Simulation summary

[DD-PBE0 on HSE06 geometries] diamond cubic silicon, Zn substitutional next to a Zn substitutional, charge +1, spin 1/2, about C2h symmetry, nucleus: Si with 3 Si at 2.33 to 2.36 Å and 1 Zn at 2.41 Å, 4.05 Å from the atom with the most spin, mean of 4 alike (remark: probably depends on the cell's size; sensitive to the k-mesh; rough, as it's sensitive to the k-mesh; the isotropic part lacks core polarization): isotropic HFCC of ²⁹Si = -4.99 MHz, b(²⁹Si) (A∥ = a + 2b) = -4.29 MHz
[r²SCAN on HSE06 geometries] β-silicon nitride (P63/m, #176), Si vacancy next to an O interstitial defect, charge +3, spin 1/2, about C1 symmetry, nucleus: Si with 4 N at 1.71 to 1.89 Å, 2.91 Å from the atom with the most spin (remark: the isotropic part lacks core polarization): isotropic HFCC of ²⁹Si = -10.1 MHz, b(²⁹Si) (A∥ = a + 2b) = -2.14 MHz
[DD-PBE0 on HSE06 geometries] 4H-silicon carbide, interstitial C next to interstitial C, 4H polytype, charge +1, spin 1/2, about Cs symmetry, nucleus: Si with 4 C at 1.86 to 1.89 Å, 2.8 Å from the atom with the most spin (remark: the isotropic part lacks core polarization): isotropic HFCC of ²⁹Si = -34.4 MHz, b(²⁹Si) (A∥ = a + 2b) = -4.51 MHz